DFT results

Q: What does DFT-PBEsol give for a neutral Tl vacancy in a sheet of RuTlOCl4 (28-atom cell)?
A: The electronic density of states near the Fermi level (within about 0.4 eV) is 0.492 states/eV per atom.

Task: estimate the DFT-HSE06 result for Nb-site vanadium in Nb2CSi (P6_3/mmc, No. 194) (1 in 16).
Answer: electronic density of states near the Fermi level (within about 0.4 eV) 0.295 states/eV per atom

Q: What does rev-vdW-DF2 give for VS2 (P63mc)?
A: The electronic density of states near the Fermi level (within about 0.4 eV) is 0.610 states/eV per atom.

Q: What does DFT-HSE06 give for Ru substituting for Fe in FeCo2NiB4 (Pm) (1 in 4)?
A: The electronic density of states near the Fermi level (within about 0.4 eV) is 0.089 states/eV per atom.

Task: estimate the DFT-PBEsol result for vanadium-site Cr in cubic V3Si (4.17% Cr) (remark: doubtful: the cells may differ in a second way, such as a distortion that only some of them made, so their differences needn't come from the stated change).
Answer: electronic density of states near the Fermi level (within about 0.4 eV) 1.220 states/eV per atom

Q: What does DFT-HSE06 give for Cr2C (R-3m, No. 166)?
A: The electronic density of states near the Fermi level (within about 0.4 eV) is 0.554 states/eV per atom.

Task: estimate the DFT (LDA) result for Ni-site Co (site 2 of 7) in Ni13Cu3 (Amm2, No. 38) (1 in 26).
Answer: electronic density of states near the Fermi level (within about 0.4 eV) 1.471 states/eV per atom, spin polarization near the Fermi level -53.72 %, total spin moment m_s of the cell 14.93 μ_B and highest spin moment of any atom 1.681 μ_B

Q: What does DFT-PBEsol give for Sc2Sn (P4/nmm, No. 129)?
A: The electronic density of states near the Fermi level (within about 0.4 eV) is 0.966 states/eV per atom.

Task: estimate the optB88-vdW result for Mo6PtAl (P-4m2).
Answer: electronic density of states near the Fermi level (within about 0.4 eV) 0.774 states/eV per atom

Task: estimate the vdW-DF2 result for HfTiMoSi6 (P2).
Answer: electronic density of states near the Fermi level (within about 0.4 eV) 0.295 states/eV per atom

Q: What does BEEF-vdW give for a freestanding sheet of SnSb3Te6 (remark: doubtful)?
A: The electronic density of states near the Fermi level (within about 0.4 eV) is 0.373 states/eV per atom.

Q: What does DFT-PBEsol give for YNi3AlTl (Imma, No. 74)?
A: The electronic density of states near the Fermi level (within about 0.4 eV) is 0.808 states/eV per atom and the formation energy referenced to the Cmmm phases of YNi3Al2 and YNi3Tl2 is 5.035 meV per atom.

Q: What does MS1 give for a neutral Ca interstitial in CaYPt4In2 (P-6m2) (32-atom cell)?
A: The electronic density of states near the Fermi level (within about 0.4 eV) is 0.428 states/eV per atom.

Q: What does DFT-r2SCAN give for neutral antisite Ga on the Al sublattice (site 5 of 5) in Zn3GaAl12 (P4/mmm, No. 123) (32-atom cell)?
A: The electronic density of states near the Fermi level (within about 0.4 eV) is 0.363 states/eV per atom.

Task: estimate the HSE12s result for BaAu2Sn (R-3m, No. 166).
Answer: electronic density of states near the Fermi level (within about 0.4 eV) 0.349 states/eV per atom

Q: What does mBEEF give for SrRh6SbAs3 (P-6m2, No. 187)?
A: The electronic density of states near the Fermi level (within about 0.4 eV) is 0.481 states/eV per atom.

Q: What does HISS give for TaWMo2Ru2Pt2 (Cmmm, No. 65)?
A: The electronic density of states near the Fermi level (within about 0.4 eV) is 0.443 states/eV per atom and the formation energy referenced to the Pmmm phases of WMoRuPt and TaMoRuPt is -1.773 meV per atom.

Task: estimate the DFT-PBEsol result for Ti substituting for Ni in L10 NiPt (P4/mmm) (1 in 16).
Answer: electronic density of states near the Fermi level (within about 0.4 eV) 1.431 states/eV per atom, spin polarization near the Fermi level -31.72 %, total spin moment m_s of the cell 13.47 μ_B and highest spin moment of any atom 0.665 μ_B

Q: What does DFT-PBEsol give for Zr2CoSi (Pmc2_1, No. 26)?
A: The electronic density of states near the Fermi level (within about 0.4 eV) is 0.932 states/eV per atom.

Task: estimate the DFT-r2SCAN result for Si substituting for Ge in TiCu2Ge (P4/mmm) (25% Si).
Answer: electronic density of states near the Fermi level (within about 0.4 eV) 0.538 states/eV per atom

Task: estimate the rMS-RPBEl result for Zr4Co7Ge6 (Im-3m, No. 229).
Answer: electronic density of states near the Fermi level (within about 0.4 eV) 0.549 states/eV per atom

Task: estimate the r²SCAN+D3(BJ) result for a neutral Mo monovacancy in MoCuAl4 (I4/mmm, No. 139) (24-atom cell).
Answer: electronic density of states near the Fermi level (within about 0.4 eV) 0.330 states/eV per atom

Q: What does BEEF-vdW give for Ga-site Si in W2Rh9Ga (P4/mmm, No. 123) (1 in 4)?
A: The electronic density of states near the Fermi level (within about 0.4 eV) is 0.682 states/eV per atom.

Task: estimate the DFT-PBEsol result for Pd2Co2Ni2SiGe2 (Pm, No. 6).
Answer: electronic density of states near the Fermi level (within about 0.4 eV) 0.812 states/eV per atom, spin polarization near the Fermi level -20.07 %, highest spin moment of any atom 0.571 μ_B and formation energy referenced to the Amm2 phases of Pd2Co2Ni2Ge3 and Pd2Co2Ni2Si3 4.858 meV per atom